Compound & Space group & Case & Theory & Result \\
\hline
La2FeCoCGe2 & Cm & (010) surface, 8.0 Å film & PBEsol & average DOS within approximately ±0.2 eV of the Fermi level 0.856 states/eV per atom \\
SnGe & R-3m & - & r²SCAN+rVV10 & average DOS within approximately ±0.4 eV of the Fermi level 0.108 states/eV per atom \\